First-principles data

YSb₄Te₇ (No. 164), niobium substituting for antimony (6-fold site), 1 of 12 replaced / r²SCAN+D3(BJ) / density of states within about 0.4 eV of the Fermi level 0.569 states/eV per atom
GeSi3C3Sn (P1), neutral C vacancy (site 1 of 6), 32-atom cell / HSE06 / density of states within about 0.4 eV of the Fermi level 0.118 states/eV per atom
Pt₅CdP (No. 123), gallium substituting for cadmium, 1 of 4 replaced / PBEsol / density of states within about 0.4 eV of the Fermi level 0.392 states/eV per atom
HfTa₂NbN₄ (No. 156), neutral tantalum vacancy (site 2 of 2), calculated in a cell of 32 atoms / vdW-DF-cx / density of states within about 0.4 eV of the Fermi level 0.282 states/eV per atom
Au₅InGe (No. 123), zinc substituting for indium, 1 of 4 replaced / r²SCAN+SOC / density of states within about 0.4 eV of the Fermi level 0.309 states/eV per atom
Rh₈ScSn₁₅ (No. 44) / optPBE-vdW / density of states within about 0.4 eV of the Fermi level 0.412 states/eV per atom
FePt2Cu (Pmmm), Ru substituting for Fe, 1 in 8 / r²SCAN / density of states within about 0.4 eV of the Fermi level 0.550 states/eV per atom / spin polarisation near the Fermi level -2.01 % / net spin moment of the cell 1.692 μB / largest spin moment on one atom 3.522 μB
hexagonal Cr₂N, tungsten substituting for chromium, 1 of 18 replaced / PBEsol / density of states within about 0.4 eV of the Fermi level 1.025 states/eV per atom
NiPS (P21/c) / r²SCAN+rVV10 / density of states within about 0.4 eV of the Fermi level 0.559 states/eV per atom
MoRu₃Al₂ (No. 123), zinc substituting for aluminum, 1 of 8 replaced / HSE06 / density of states within about 0.4 eV of the Fermi level 0.381 states/eV per atom
Ba2SrIn (P1) / HSEsol / density of states within about 0.4 eV of the Fermi level 0.952 states/eV per atom
Bi₂Pd (No. 205) / optB86b-vdW / density of states within about 0.4 eV of the Fermi level 0.487 states/eV per atom
In4Se3S2 (C2/m), Sb substituting for Se (5-fold site), 11.1% Sb / LDA / density of states within about 0.4 eV of the Fermi level 0.238 states/eV per atom
Au4AgSn (C2/m) / WC / density of states within about 0.4 eV of the Fermi level 0.275 states/eV per atom
WTiO₄ (No. 18) / SOGGA (remark: doubtful: the average over energy may be far from the value at the Fermi level itself, and can even change the other way) / density of states within about 0.4 eV of the Fermi level 0.577 states/eV per atom
NbMoSSe3 (Pmm2), P substituting for S, 1 in 4 / HSE06+D3(BJ) / density of states within about 0.4 eV of the Fermi level 0.318 states/eV per atom
luzonite Cu₃AsS₄, lithium substituting for arsenic, 1 of 4 replaced / r²SCAN / density of states within about 0.4 eV of the Fermi level 0.474 states/eV per atom
BaNi₄Ga₆ (No. 187), neutral barium-on-gallium antisite (11-fold site), calculated in a cell of 33 atoms / r²SCAN / density of states within about 0.4 eV of the Fermi level 0.405 states/eV per atom
Ru₂Al₃ (No. 139), platinum substituting for ruthenium, 1 of 10 replaced / r²SCAN / density of states within about 0.4 eV of the Fermi level 0.214 states/eV per atom
FeAl6 (Cmcm), Sn substituting for Fe, 25% Sn / PBEsol / density of states within about 0.4 eV of the Fermi level 0.439 states/eV per atom
ordered W₀.₇₅Mo₀.₂₅Ge₀.₂₅Si₁.₇₅ (No. 44), zirconium substituting for tungsten (next to 1 Ge and 9 Si), 1 of 9 replaced / optB88-vdW / density of states within about 0.4 eV of the Fermi level 0.216 states/eV per atom
Sr₂CuO₃ (No. 71), selenium substituting for oxygen (next to 2 Cu), 1 of 15 replaced / PBEsol / density of states within about 0.4 eV of the Fermi level 0.134 states/eV per atom
YIr3B2 (P6/mmm) / PBEsol / density of states within about 0.4 eV of the Fermi level 0.350 states/eV per atom / shear modulus (Hill average) 142.2 GPa / Young's modulus (Hill average) 362.2 GPa / elastic constant C11 492.2 GPa / elastic constant C12 141.6 GPa / elastic constant C13 191.8 GPa
Ti₄Zr₂C₅ (No. 166), neutral titanium vacancy (site 1 of 2), calculated in a cell of 33 atoms / HSE06 / density of states within about 0.4 eV of the Fermi level 0.319 states/eV per atom